The point defect Sn_Nb in bcc columbium was studied in DFT (PBEsol) (remark: this method missed its lab check), where its triply degenerate eigenvalue of the elastic dipole tensor (> 0 for dilatation of the crystal) equals 3.2 eV.
An H atom (of a hydroxyl; nearest O at 0.979 and 1.80 Å; its O has Zn at 2.14 Å (which has 5 O), In at 2.15 Å (6 O), In at 2.57 Å (6 O)) at interstitial H (charge +1; as a hydroxyl; nearest metals Zn at 2.4 Å, In at 2.5 Å, In at 2.7 Å, Ga at 3.0 Å and In at 3.0 Å) in amorphous In-Ga-Zn oxide (In:Ga:Zn = 3:1:2) was studied in LAK on r2SCAN geometries (remark: such values missed their lab check, which had only other elements; a learned potential made the glass), where its NQCC C_Q for ²H equals 0.250 MHz and its electric field gradient asymmetry parameter equals 0.04.
Within DFT (r2SCAN), B_Si-C_Si in α-quartz silicon(IV) oxide (charge 0, C1 symmetry, local vibrational mode: the 5th highest of 6, in a phonon gap) is found to have a modal KE fraction (O neighbour, 1.38 Å from defect B) of 0.27, a squared amplitude of the normalized mass-weighted eigenvector on a nearby Si atom (larger value of 2 such atoms) of 0.24, a mode kinetic energy fraction on the defect B of 0.17, a fraction of the mode's kinetic energy on an O atom 1.36 Å from the defect's B (larger fraction of 2 such atoms) of 0.09, a fractional contribution of a nearby silicon atom to the kinetic energy of the mode (lesser of 2 such contributions) of 0.09 and a mode kinetic energy fraction on O at 1.36 Å from the defect B atom (lower value of 2 such neighbors) of 0.05.
CH₃CH₂I* on Co(0001) was studied in detailed balance with unit sticking on r2SCAN+rVV10//rev-vdW-DF2 (remark: the same calculation in rev-vdW-DF2 missed its lab check on binding energies), where its log10(k_des/s⁻¹) at 200 °C equals 3.9, its log10(k_des/s⁻¹) at 300 °C equals 5.9 and its log10(k_des/s⁻¹) at 400 °C equals 7.4.